Compound & Space group & Method & Remark & ΔE_mix vs. P3m1 Cd2SSe and P3m1 Cd2STe [meV/atom] \\
\hline
Cd6S3Te2Se & P31m & revPBE & doubtful: it includes the strain energy of another functional's geometry & -0.459 \\